Within rev-vdW-DF2, the reaction Ti(CH3CH(CH3)O)4* → Ti(CH3CH(CH3)O)3* + CH3CH(CH3)O* on Si-terminated C54-TiSi2(111) precovered with 17.6 Ti per nm² (1.82 nm² cell) (remark: this method missed its lab check on clean surfaces' barriers; an adsorbed state may be short-lived; only an estimate, as no saddle converged) is found to have an energy barrier for the surface reaction from the adsorbed initial state of 0.26 eV.

dissociation of adsorbed PH3 into PH2* and H* on Si-terminated NiSi2(111) was studied in RPBE//rev-vdW-DF2, where its energy barrier for the surface reaction from the adsorbed initial state equals 0.38 eV and its transition-state level on the energy profile, with the gas-phase reactant as zero equals 0.43 eV.

splitting of CHCHCHCCHCH* into co-products CHCHCHC* and C2H2* on the (10-11) face of ruthenium was studied in r²SCAN+rVV10//rev-vdW-DF2 (remark: the same calculation in rev-vdW-DF2 missed its lab check), where its energy barrier for the surface reaction from the adsorbed initial state equals 0.81 eV.

the reaction acac* → CH3CCHC(CH3)O* + O* on Si-terminated CoSi2(111) (acac: acetylacetonate) was studied in rev-vdW-DF2 (remark: this method missed its lab check), where its energy barrier for the surface reaction from the adsorbed initial state equals 0.41 eV.

the reaction cyclo[C(CH2CH3)CH2CHCHCHCH]* → PhEt* + H* on Mo(321) (PhEt: ethylbenzene) was studied in optB88-vdW//rev-vdW-DF2 (remark: the same calculation in rev-vdW-DF2 missed its lab check), where its energy barrier for the surface reaction from the adsorbed initial state equals 0.25 eV.

the reaction SiH3Cl* → SiH3* + Cl* on Cu(111) was studied in rev-vdW-DF2 (remark: this method missed its lab check), where its energy barrier for the surface reaction from the adsorbed initial state equals 0.32 eV and its transition-state level on the energy profile, with the gas-phase reactant as zero equals -0.07 eV.

the reaction Al(Me-amd)(CH3)* → Al(Me-amd)* + CH3* on Al-terminated RuAl(100) (Me-amd: N,N'-dimethylacetamidinate) was studied in r²SCAN+rVV10//rev-vdW-DF2 (remark: the same calculation in rev-vdW-DF2 missed its lab check), where its energy barrier for the surface reaction from the adsorbed initial state equals 1.07 eV.

the formation of 2 nitrogen adatoms from adsorbed N2 on silicon-terminated tetragonal MoSi2(112) was studied in RPBE//rev-vdW-DF2 (remark: the surface itself rearranges), where its energy barrier for the surface reaction from the adsorbed initial state equals 1.63 eV and its transition-state level on the energy profile, with the gas-phase reactant as zero equals 1.69 eV.